Simulation summary

Crystal; System; Theory; Remark; Result
Cr(acac)3 adsorbed on the clean Cu(111) surface; associative (non-dissociative) adsorption at 0.67 nm⁻²; r²SCAN+rVV10; partly dissociated, with a bond stretched by over 18%; "net Bader charge of the adsorbate -0.42 e; adsorption-induced work function change -1.72 eV; absolute Hirshfeld spin moment of the adsorbate 3.13 μ_B"
CO on O-precovered Ru(0001) (11.8 O/nm²); 1.02 nm² of surface per periodic cell; rev-vdW-DF2; -; "net Bader charge of the adsorbate -0.08 e; work function change upon adsorption, ΔΦ 0.05 eV; maximum harmonic vibrational wavenumber of the adsorbate 2023 cm^-1"
adsorbed TiCl4 on an isolated S-deficient MoS2 monolayer, one out of every 16 upper-face S atoms being absent; associative (non-dissociative) adsorption at 0.72 nm⁻²; r²SCAN+rVV10; -; "net Bader charge of the adsorbate -0.02 e; adsorbate-induced shift of the vacuum level -0.01 eV"
N2H4 on F-precovered Mo(110) (10.7 F/nm²); 1.12 nm² of surface per periodic cell; rev-vdW-DF2; the layer has a lower arrangement that the search missed; "net Bader charge of the adsorbate 0.27 e; work function change upon adsorption, ΔΦ -0.76 eV; maximum harmonic vibrational wavenumber of the adsorbate 3382 cm^-1"
CO on Si0.5Ge0.5(100)-(2×1):H, one H on every dimer atom; associative (non-dissociative) adsorption at 0.82 nm⁻²; r²SCAN+rVV10; "one random arrangement of the alloy; at best metastable, as a reacted form is lower in r2SCAN+rVV10"; "net Bader charge of the adsorbate -0.03 e; adsorbate-induced shift of the vacuum level 0.01 eV"
IrF on O-precovered Ir(111) (7.8 O/nm²); 1.03 nm² of surface per periodic cell; rev-vdW-DF2; -; "net Bader charge of the adsorbate 0.39 e; work function change upon adsorption, ΔΦ 0.02 eV; maximum harmonic vibrational wavenumber of the adsorbate 618 cm^-1"
SiCl adsorbed on Si-terminated tetragonal MoSi2(112); -; rev-vdW-DF2; the surface itself rearranges; "net Bader charge of the adsorbate -0.15 e; ΔΦ (after minus before adsorption) at one adsorbate per 1.24 nm² 0.18 eV; maximum harmonic vibrational wavenumber of the adsorbate 514 cm^-1"
CH2CC adsorbate on CoSi2(111), Si-terminated; -; rev-vdW-DF2; -; "net Bader charge of the adsorbate -1.41 e; ΔΦ (after minus before adsorption) at one adsorbate per 1.12 nm² -0.34 eV; maximum harmonic vibrational wavenumber of the adsorbate 3032 cm^-1"
CH2CHCH adsorbed on N/Ti-terminated TiN(100); -; rev-vdW-DF2; -; "net Bader charge of the adsorbate -0.96 e; ΔΦ (after minus before adsorption) at one adsorbate per 1.07 nm² 0.71 eV; maximum harmonic vibrational wavenumber of the adsorbate 2936 cm^-1"
N2 adsorbed on Si(111), with one H on each top Si atom; coverage 0.87 per nm², intact; r²SCAN+rVV10; -; "net Bader charge of the adsorbate -0.01 e; adsorbate-induced shift of the vacuum level -0.01 eV"
W(NtBu)2(NMe2)2 adsorbed on chlorinated monoclinic HfO2(-111), with 2.3 terminal Cl and 6.9 bridging Cl per nm²; coverage 0.57 per nm², intact; r²SCAN+rVV10; -; "net Bader charge of the adsorbate 0.03 e; adsorbate-induced shift of the vacuum level -0.16 eV"
BiPh3 adsorbed on α-cristobalite SiO2(101) with 4.9 single silanols per nm²; associative (non-dissociative) adsorption at 0.61 nm⁻²; r²SCAN+rVV10; -; "net Bader charge of the adsorbate 0.10 e; adsorbate-induced shift of the vacuum level -0.36 eV"
CH3CC adsorbate on Al3Ta(110), Al-terminated; -; rev-vdW-DF2; -; "net Bader charge of the adsorbate -1.84 e; ΔΦ (after minus before adsorption) at one adsorbate per 1.4 nm² -0.24 eV; maximum harmonic vibrational wavenumber of the adsorbate 3015 cm^-1"
Ni(dmap) adsorbed on Ni-terminated δ-Ni2Si(100) (axes b < a < c); dmap: 1-dimethylamino-2-propoxide; rev-vdW-DF2; -; "net Bader charge of the adsorbate -0.64 e; ΔΦ (after minus before adsorption) at one adsorbate per 1.05 nm² -1.29 eV; maximum harmonic vibrational wavenumber of the adsorbate 3038 cm^-1"
SiCl4 adsorbed on Si-terminated NiSi2(111) precovered with 2.6 Me-amd per nm²; 1.54 nm² cell, Me-amd: N,N'-dimethylacetamidinate; rev-vdW-DF2; -; "net Bader charge of the adsorbate -0.14 e; work function change upon adsorption, ΔΦ 0.37 eV; maximum harmonic vibrational wavenumber of the adsorbate 584 cm^-1"
PH3 adsorbed on hydroxylated monoclinic ZrO2(-111), with 4.5 bridging OH per nm²; coverage 0.75 per nm², intact; r²SCAN+rVV10; -; "net Bader charge of the adsorbate 0.05 e; adsorbate-induced shift of the vacuum level -0.27 eV"